| Crystal | Space group | Case | Functional | Remark | Result | lab value |
|---|---|---|---|---|---|---|
| monoclinic Cu4Pd3In3Sn2 | Cm | - | r2SCAN | - | density 8.520 g/cm³; mean distance to the nearest neighbour 2.559 Å; mean distance from Pd to its 10 nearest neighbours 2.823 Å | - |
| Sc6Rh5Ge | Immm | (001) surface, 6.8 Å film | r2SCAN | doubtful | density of states within about 0.2 eV of the Fermi level 0.422 states/eV per atom | - |
| cubic Na3TeH | Pm-3m | - | r2SCANh | - | volume 21 Å³ per atom | - |
| cubic RhZnSb(110) surface | F-43m | 12.8 Å film | MVS | - | density of states within about 0.2 eV of the Fermi level 0.492 states/eV per atom | - |
| orthorhombic Sc4PtAu3 | Pmmm | neutral Pt vacancy, 32-atom cell, from the pure elements | SOGGA | doubtful: it includes the strain energy of another functional's geometry | formation energy 2.6 eV | - |
| ZrSnSe4 | Cmc21 | sheet, 3 layers | rVV10 | - | mean electron effective mass 0.45 electron masses | - |
| K4Li3AgTi2S8 | P1 | - | r2SCAN | doubtful | mean electron effective mass 8.89 electron masses | - |
| tetragonal HgTlCl(100) surface | P4/nmm | 10.9 Å film | r2SCAN+SOC | - | ionization potential 4.9 eV | - |
| tetragonal BeHg2PbS4 | P-42m | - | rMGGAC | - | reflectance at 589 nm 24.65 %; refractive index at 589 nm 2.852; extinction coefficient at 589 nm 0.550; refractive index at 193 nm 1.734; extinction coefficient at 193 nm 1.392 | - |
| MgAuSb | F-43m | (110) surface, 6.8 Å film | r2SCAN | - | density of states within about 0.2 eV of the Fermi level 0.265 states/eV per atom | - |
| monoclinic AgCu4Zn8 | C2/m | neutral H interstitial, 26-atom cell, from the pure elements | rMS-RPBEl | doubtful: it includes the strain energy of another functional's geometry | formation energy 1.0 eV | - |
| Sc5CCl8 | C2/m | N substituting for Cl (site 2 of 4), 1 in 16 | PET-OMAD-S (machine-learned potential) | - | substitution energy 1.3 eV | - |
| tetragonal K2Mg2AsBi | P4mm | Mg-site Ca, 1 in 8 | r2SCAN | - | lattice constant a 4.789 Å; lattice constant c 8.102 Å; mean distance from the doped site to its 4 nearest neighbours 2.971 Å; change in volume per atom 2.759 % | - |
| D03-ordered triiron aluminide | - | - | PBEsol | - | density of states within about 0.4 eV of the Fermi level 1.049 states/eV per atom; spin polarisation near the Fermi level -18.10 %; largest spin moment on one atom 2.346 μB | ordered moment 2.14 μB (ordered bcc, for Fe, Fe site with eight Fe neighbours) |
| monoclinic Nb3MoRu | C2/c | Mo-site W, 1 in 6 | r2SCAN | - | density of states within about 0.4 eV of the Fermi level 0.473 states/eV per atom | - |
| monoclinic BAl4PSb4 | Cm | - | MACE-MPA-0 (machine-learned potential) | - | volume 26 Å³ per atom | - |
| orthorhombic BaInGaO4 | Imma | - | r2SCAN | - | bulk modulus 129 GPa | - |
| trigonal GaAlB2N4 | P3m1 | - | MACE-MPA-0 (machine-learned potential) | - | formation energy -0.7 eV per atom | - |
| monoclinic ferrous pyrophosphate | C2/m | P-site Sb, 1 in 6 | optB86b-vdW | - | net spin moment of the cell 24 μB; largest spin moment on one atom 3.599 μB | - |
| tetragonal BeHgS2 | P-4m2 | Hg-site Al, 1 in 8 | LDA | - | calculated widest gap near the Fermi level 1.099 eV; calculated gap between filled and empty levels 0.000 eV | - |
| SrSeO4 | Cmcm | (001) surface, 11.3 Å film | r2SCAN | - | calculated band gap 4.6 eV | - |
| CrRh | P4/mmm | Co substituting for Rh, 1 in 16 | LDA | - | substitution energy 0.1 eV | - |
| rhombohedral BaSrNCl | R3m | Sr-site K, 1 in 7 | r2SCAN | - | lattice constant a 4.012 Å; lattice constant c 21.96 Å; mean distance from the doped site to its 3 nearest neighbours 3.028 Å; change in volume per atom 0.955 % | - |
| RbTmO2 | R-3m | (11-20) surface, 3.4 Å film | mBEEF | - | ionization potential 3.7 eV | - |
| rhombohedral scandium(III) sulfide(10-10) surface | R-3c | 3.7 Å film | PBEsol | - | surface energy 0.5 J/m² | - |
| cadmium silicon phosphide chalcopyrite | - | - | HSE06 | - | elastic constant C44 58.84 GPa; Poisson's ratio (Hill average) 0.279; longitudinal speed of sound in a polycrystal 5.990 km/s; transverse speed of sound in a polycrystal 3.318 km/s; elastic Debye temperature 397.6 K | Debye temperature 282 K (chalcopyrite) |
| rhombohedral sodium hexafluorobismuthate | R-3 | Na-site Mg, 1 in 4 | r2SCAN | - | lattice constant a 5.282 Å; lattice constant c 15.02 Å; mean distance from the doped site to its 6 nearest neighbours 2.016 Å; change in volume per atom -3.286 % | - |
| CsNa2TaSe2S2 | Fmm2 | - | MACE-MPA-0 (machine-learned potential) | - | bulk modulus 16 GPa | - |
| monoclinic Mg2Pd2In3(100) surface | C2/m | 13.7 Å film | HSE06 | - | calculated band gap 0.0 eV | - |
| tetragonal NaTlO2 | I41/amd | - | HSE06 | - | calculated widest gap near the Fermi level 1.744 eV; calculated gap between filled and empty levels 1.744 eV | - |
| CaRh2GeP | I4mm | In substituting for Ge, 20% In | r2SCAN | - | density of states within about 0.4 eV of the Fermi level 0.444 states/eV per atom | - |
| tetragonal YGe2NbO8 | I-4m2 | - | PBE0 | - | calculated widest gap near the Fermi level 5.291 eV; calculated gap between filled and empty levels 5.291 eV | - |